Computed values

Formula & Case & Functional & Remark & out-of-plane IR intensity per cell [km/mol] \\
\hline
α-cristobalite SiO2(101) slab bearing 4.9 single silanols (≡Si-OH) per square nanometer of surface & band of the antisymmetric Si-O stretch of O bonded to two Si (one mode per cell) at the reacting site after the step O-H* + SiMe3(NC4H8) → O-SiMe2(NC4H8)* + CH4, cell area 1.6 nm² & DFT (PBEsol) & not checked against measurements; the product may have lower forms & 200 \\